Formula  Case  Theory  Remark  Stable charge with the Fermi level at the VBM of 4H-SiC [e]  Stable charge with the Fermi level at the CBM of 4H-SiC [e]
substitutional C on the Si site with added H near the SiO$_2$/4H-SiC{0001} interface  6.4 Å into the 4H-SiC from interface 2, the C face, (000-1), of 4H-SiC against SiO2  DFT-HSE06  one site in one model; shallow levels aren't counted; the passivant doesn't stay bonded at the defect  1  -1
silicon vacancy close to the interface between an Al$_2$O$_3$ overlayer and 4H-SiC(0001)  0.8 Å into the 4H-SiC from interface 1, the Si face, (0001), of 4H-SiC against Al2O3, at a site bonded to 3 C + 1 O  DFT-HSE06  one site in one model; shallow levels aren't counted; the defect moves or rebonds away from this site  2  -4